First-principles data

Task: estimate the r²SCAN result for Ti₃NH₄ (space group R3̄m, rhombohedral).
Answer: E_form -0.90 eV/atom

Q: What does PBEsol+DMFT at 600 K give for CuAgK₂F₆ (space group Fm3̄m, cubic) (double counting: following, kelvin: 600)?
A: The magnetic-ion share of the DMFT DOS at the gap edge where that share is smaller (0 if gapless or if a wide band sets the gap) is 24 %.

Q: What does GGA-PBE give for Pd₃NpSi₂ (space group Imma, orthorhombic)?
A: The net magnetic moment μ is 0.77 μB/atom.

Task: estimate the r2SCAN+U result for LuCrF5 (space group P4/mmm).
Answer: cell volume per atom 20.1 Å³ per atom